Computed values

SevenNet-l3i5+D3(BJ) (machine-learned potential) run on tetragonal silver hexafluorotantalate (space group P42/mcm, tetragonal), Cl substitutional on F (Cl(F)) (site 1 of 2), 1 of 24 replaced finished: substitution energy E_sub = 2.0 eV
HSE06 run on orthorhombic Fe5CoPt4 (space group Pmmm, orthorhombic), (110) face, d_slab = 4.3 Å finished: net magnetic moment μ = 2.1 μB/atom
HSE06 run on monoclinic Zr3Pd3PtAs4 (space group Cm, monoclinic) finished: D_calc = 8.134 g cm⁻³, ⟨dNN⟩ = 2.605 Å, lattice parameter a = 8.622 Å, unit-cell parameter b = 8.612 Å, unit cell dimension c = 7.347 Å, β angle of the conventional unit cell = 125.5 °
revM06 run on chalcopyrite copper aluminum sulfide, Au substitutional on Al (Au(Al)), 1 of 8 replaced (remark: doubtful) finished: net spin magnetization integrated over the cell = 0.000 μ_B